MS1 run on AgCu2VSe4 (space group P-42m), neutral Ag-on-V antisite, 32-atom cell (remark: doubtful: the moment doesn't fit the electron count, so bands are partly filled on this k-mesh) finished: net spin magnetic moment per cell = 3.196 μ_B, largest atomic spin magnetic moment = 0.290 μ_B
DFT-LDA run on VNi2Al (space group P4/mmm), (110) surface, 7.5 Å film finished: calculated E_gap = 0.00 eV; vs lab value: bulk VNi2Al (Heusler, Fm-3m): band gap = 0 eV (a metal, no gap)
DFT (r2SCAN) run on Pt5Cu4(100) slab (space group I4/mmm), 8.1 Å thin film finished: ⟨d_NN⟩ = 2.571 Å, vertical distance between the film's topmost and bottommost nuclei = 6.571 Å, minimum nearest-neighbour distance = 2.543 Å
HISS run on SrAlNbO5 (space group C2/c), v_Al⁰, supercell size: 32 atoms finished: calculated occupied-unoccupied gap = 1.196 eV, net spin magnetic moment per cell = 1 μ_B, largest atomic spin magnetic moment = 0.809 μ_B
DFT (r2SCAN) run on Na2NiVF7 (space group Imma) (remark: not the ground state) finished: calculated maximum bandgap in the neighbourhood of the Fermi energy = 1.081 eV, calculated occupied-unoccupied gap = 0.866 eV
mBJ run on ScIn2CrO6 (space group R3) finished: m_e* = 0.52 mₑ
DFT (r2SCAN) run on FeAl6 (space group Cmcm), Sc_Al (site 2 of 3), sublattice concentration 1/24 finished: a = 7.425 Å, lattice constant b = 6.495 Å, cell length c = 8.660 Å, ⟨d⟩ from the doped site to its 11 NNs = 2.834 Å, change in average atomic volume = 1.683 %
DFT (PBEsol) run on BaNb2O6 (space group Pbam), Ru_Nb, sublattice concentration 1/8 finished: net spin magnetic moment per cell = 3 μ_B, largest atomic spin magnetic moment = 1.520 μ_B
DFT (PBEsol) run on Ta2RuAl3 (space group P6_3/mmc) finished: cell volume per atom = 15.2 A^3/atom
B1WC run on ZnCd3Se4 (space group Amm2) finished: photon energy at which the absorption coefficient reaches 10 μm⁻¹ = 3.214 eV, refractive index at 193 nm = 2.195, extinction coefficient at 193 nm = 1.408
GAM run on Ba3CaRu2O9 (space group P63/mmc), neutral Ni interstitial, 30-atom cell, from the pure elements (remark: not the ground state; doubtful: it includes the strain energy of another functional's geometry) finished: formation enthalpy = 2.68 eV
DFT (r2SCAN) run on Cu5Zn2Al (space group I4/mmm), (100) surface, 9.3 Å film finished: calculated E_gap = 0.00 eV
DFT (r2SCAN) run on Ba8Bi5Se (space group I-4), v_Bi⁰ (site 2 of 2), supercell size: 28 atoms finished: electronic DOS in a window of about ±0.4 eV centered on the Fermi energy = 0.108 states/eV per atom
DFT (r2SCAN) run on Rh5Ni4(101) slab (space group I4/mmm), 13.2 Å thin film finished: electronic DOS in a window of about ±0.2 eV centered on the Fermi energy = 1.185 states/eV per atom, spin polarization around the Fermi energy = -29.85 %, largest atomic spin magnetic moment = 1.060 μ_B
DFT (PBEsol) run on Ga2Al4N3P3 (space group Cm), P_Ga⁰ (4-fold site), pure-element reservoirs, 24-atom supercell finished: formation enthalpy = 1.97 eV
PET-OMat-S (machine-learned potential) run on PbO2 (space group Pnma), Ta substituting for Pb, 1 in 8 finished: substitutional energy = -7.28 eV